DFT results

r²SCAN gives Li2InAlTe4 [I-4] an E_f of -0.82 eV atom⁻¹. r²SCAN predicts that RuBe4 [I4/m] has a V/N of 9.3 Å3/atom. AMSET without the carriers' screening of phonons (r2SCAN's bands fitted to HSE06's, with spin-orbit coupling) predicts that CaCdSeS [P3m1] has a Fröhlich scattering fraction for holes in the impurity-free crystal at 900 K of 85 %, an AMSET p-type PF_best/PF_worst at 900 K and the optimal doping for the best axis of 3.7, an AMSET best-axis power factor S²σ at optimal hole doping at 900 K of 11.4 μW/(cm K²), an AMSET-predicted p-type electrical conductivity at a carrier density of 10¹⁹ cm⁻³ and T = 900 K of 4 S/cm and a μp from AMSET at 900 K and 10¹⁹ holes/cm³ of 3 cm2/V·s. r²SCAN predicts that YCu2Si2 [I4/mmm] has a V/N of 15.6 Å3/atom. r2SCAN+rVV10 predicts that the (100) surface of AcIr2In2 [P4/nmm] has a γ_surf of 1.36 J m⁻². Boltzmann equation in r2SCAN+rVV10, with N's mass set to 100 predicts that CdIn2GeN4 [I-42m] (temperature: 300, mass of: N, mass: 100.0) has a relative coherence contribution to the lattice thermal conductivity at 300 K (BTE, r2SCAN, one element's mass changed) of 0.54 %, a four-phonon contribution to the total scattering rate of heat-carrying phonons at 300 K with one element's mass modified (BTE, r2SCAN) of 5.6 %, a phonon mean free path at 50% cumulative lattice thermal conductivity at 300 K (BTE, r2SCAN, one element's mass changed) of 125.7 nm, an a-axis lattice thermal conductivity κ_lat at 300 K with mass substitution on one element (r2SCAN, phonon BTE) of 22.22 W m-1 K-1, a κL along b at 300 K (r2SCAN, phonon BTE, modified mass for one element) of 22.22 W m-1 K-1 and a κL along c at 300 K (r2SCAN BTE, mass of one atomic species changed) of 21.74 W m-1 K-1. r²SCAN predicts that SrTa2N4 [Cmcm] has an E_f of -1.31 eV atom⁻¹. Boltzmann equation in PET-OMat, on a structure that the potential relaxed and DFT didn't gives Cu2CoSiO5 [C2/c] (temperature: 300, grain: 50) (remark: without scattering by spins) a lattice thermal conductivity κb at 300 K from BTE calculations with an ML potential of 0.86 W m-1 K-1, a κph ∥ c (300 K, BTE, ML potential) of 1.88 W m-1 K-1 and an average lattice thermal conductivity at 300 K for a grain size of 50 nm (BTE, machine-learning potential) of 1.15 W m-1 K-1. HSE gives Ba2HfTiO6 [P4/mmm] a calculated VBM–CBM gap of 3.86 eV. As measured, BaHf0.5Ti0.5O3 (alloy, amorphous) has an optical gap of 4.6 eV (film, direct allowed transition fit, spectroscopic ellipsometry). BSE on r2SCAN predicts that Pr2MoB2O9 [P-1] has an O K-edge linear dichroism of 2.56 Mb and a Bethe-Salpeter exciton binding energy Eb of the first O 1s absorption peak of -1.3 eV. r²SCAN gives the (01-18) surface of Zr2PS [R3m] a γ_surf of 1.00 J m⁻². HSE predicts that Sr2GeO4 [P-3m1] has a maximum directional lattice thermal conductivity κ_lat at T = 300 K (BTE with HSE06 force constants) of 3.02 W m-1 K-1. phonons at Γ and the response to a field (r2SCAN) gives Ag2MgSnSe4 [P-42m] a zero-frequency dielectric constant ε(0) given to AMSET of 10.5 and an effective polar-optical-phonon (POP) energy of 23 meV. r2SCAN+rVV10 gives Sr2Pd [C2/m] a net magnetization of 0.00 μB/atom. r2SCAN+rVV10 gives Ag2HgGeTeS3 [Cm] an E_f of -0.22 eV atom⁻¹. r2SCAN+U gives Sr3FeWO7 [I4mm] a maximum local moment m_max of 3.86 μ_B, a volume magnetization μ0M of 0.00 T and an energy change from FM to the most stable non-FM ordering of -395 meV per magnetic atom. r²SCAN predicts that Na2CaBi2Nb4O15 [Cmc21] has a phonon MFP at 50% of cumulative κL at 300 K from the Boltzmann transport equation with r2SCAN of 1.7 nm, a κL (avg., isotopically pure, 300 K, r2SCAN-BTE) of 1.53 W m-1 K-1, a four-phonon (4ph) share of scattering among the phonons responsible for heat transport at 300 K from the Peierls–Boltzmann equation in r2SCAN of 13.8 % and a κL/κL,bulk for a grain size of 50 nm (r2SCAN, 300 K) of 95.8 %. r2SCAN+rVV10 gives InGeS [R-3m] a shear modulus μ of 23 GPa and a modulus of elasticity of 57 GPa. r²SCAN gives the (001) surface of orthorhombic Sr2Ge [Pnma] an E_vac − E_VBM of 2.48 eV. r2SCAN+rVV10 predicts that the (110) surface of ordered Mg0.5Hg0.5Se [I-42d] has an E_vac − E_VBM of 6.09 eV. r²SCAN gives YNiSi [P4/nmm] (remark: the magnetic order is undecided) a net magnetization of 0.04 μB/atom. r2SCAN+rVV10, from the Fermi surface predicts that NiAs-type NiTe [P63/mmc] has a mean plasma frequency of 5.69 eV. r²SCAN gives ordered CaTe0.75S0.25 [R3m] (temperature: 300, grain: 20) a κL along c at 300 K (r2SCAN-BTE) of 0.94 W m-1 K-1. HSE predicts that LiTlSnO4 [Pmc21] has an E_f of -1.37 eV atom⁻¹.